First-principles data

Ca₃Ag₂Zn₂P₄ (P3̄m1) was studied in PET-OMat-S (machine-learned potential), where its atomic volume equals 20.6 Å³ per atom. Ba₂IrO₄ (I4/mmm) (+2% biaxial strain in the (001) plane) was studied in PET-OMat-S (machine-learned potential), where its atomic volume equals 16.3 Å³ per atom. ZrNbSi₂Bi₂ (P4mm) (-2.4% uniaxial strain along [001]) was studied in PBEsol, where its atomic volume equals 19.8 Å³ per atom. Within r2SCAN, Mo₅Ru₃Ni₂ (Cm) (at 2.5 GPa) is found to have an atomic volume of 13.9 Å³ per atom. Within rev-vdW-DF2, W₃VS₇Te (P3m1) (no spin) is found to have an atomic volume of 18.6 Å³ per atom. Within r²SCAN+rVV10, La₂ScInO₆ (C2/m) is found to have an atomic volume of 13.6 Å³ per atom. C₁₈H₈N₄Te₂ (C2/m) (-2% biaxial strain in the (001) plane) was studied in rVV10, where its atomic volume equals 10.7 Å³ per atom. Within HSE06, ScPtPd2 (P4/mmm) is found to have an atomic volume of 15.7 Å³ per atom. Nb₄Co₃Ni (Amm2) was studied in HSE06, where its atomic volume equals 13.9 Å³ per atom. Cr₃NbHf₂N₆ (P3m1) (at 5 GPa) was studied in PBEsol, where its atomic volume equals 9.6 Å³ per atom. NiPd₃Au₃Al (Ama2) was studied in r2SCAN, where its atomic volume equals 15.2 Å³ per atom. Within PET-OMAD-S (machine-learned potential), Pb6CdSnSe8 (P2/m) is found to have an atomic volume of 27.3 Å³ per atom.